{"formula": "Ti2Mn2Ir2GaAl", "sg": "P-4m2, tetragonal", "xc": "r2SCAN meta-GGA", "remark": "doubtful", "polycrystalline P-wave velocity [km s⁻¹]": 4.595, "speed of sound (shear waves, polycrystal) [km s⁻¹]": 2.196, "elastic-constant Debye temperature T_D [K]": 302.2}
{"formula": "Ir7Ga", "sg": "Fm-3m, cubic", "xc": "GFN1-xTB (tight binding)", "polycrystalline P-wave velocity [km s⁻¹]": 4.208, "speed of sound (shear waves, polycrystal) [km s⁻¹]": 2.478, "elastic-constant Debye temperature T_D [K]": 335.2}
{"formula": "BaPdZn3", "sg": "Pm-3m", "xc": "MACE-MPA-0 (machine-learned potential)", "polycrystalline P-wave velocity [km s⁻¹]": 3.652, "speed of sound (shear waves, polycrystal) [km s⁻¹]": 1.944, "elastic-constant Debye temperature T_D [K]": 222.3}
{"formula": "Pt7Pb", "sg": "Fm-3m, cubic", "case": "on the lattice of Pt7Ge", "xc": "PET-OMAD-S (machine-learned potential)", "polycrystalline P-wave velocity [km s⁻¹]": 4.376, "speed of sound (shear waves, polycrystal) [km s⁻¹]": 1.775, "elastic-constant Debye temperature T_D [K]": 242.8}
{"formula": "Ba3GeO", "sg": "Pm-3m, cubic", "xc": "DFT (PBEsol)", "polycrystalline P-wave velocity [km s⁻¹]": 3.748, "speed of sound (shear waves, polycrystal) [km s⁻¹]": 2.200, "elastic-constant Debye temperature T_D [K]": 234.1}
{"formula": "EuHg2", "sg": "P6/mmm, hexagonal", "xc": "DFT (PBEsol)", "polycrystalline P-wave velocity [km s⁻¹]": 2.452, "speed of sound (shear waves, polycrystal) [km s⁻¹]": 1.280, "elastic-constant Debye temperature T_D [K]": 146.0}
{"formula": "MgYIr4", "sg": "F-43m, cubic", "xc": "MACE-MPA-0 (machine-learned potential)", "polycrystalline P-wave velocity [km s⁻¹]": 4.442, "speed of sound (shear waves, polycrystal) [km s⁻¹]": 2.078, "elastic-constant Debye temperature T_D [K]": 269.3}
{"formula": "Pb2FeSbO6", "sg": "Fm-3m, cubic", "xc": "PET-OMat-S (machine-learned potential)", "remark": "not the ground state", "polycrystalline P-wave velocity [km s⁻¹]": 5.343, "speed of sound (shear waves, polycrystal) [km s⁻¹]": 2.916, "elastic-constant Debye temperature T_D [K]": 410.1}